First-principles data

Nb₃MnP₄ (Pmm2) was studied in r2SCAN+rVV10 (remark: the magnetic order is undecided), where its net moment equals 0.25 μB per atom.
ZnAl₂Si₂ (Cmcm) was studied in r2SCAN, where its energy of formation equals 0.04 eV per atom.
VCuSi (Pnma) was studied in r2SCAN, where its energy of formation equals -0.28 eV per atom.
Within r2SCAN, Ca3WInAs5 (Pm) is found to have an energy of formation of -0.76 eV per atom.